crystal; space group; method; volume [Å³ per atom]
Gd3NbO7; C2221; r2SCAN; 14